Simulation summary

- S2Sb2Te (C2/m): LDA calculated direct gap Eg,dir 0.743 eV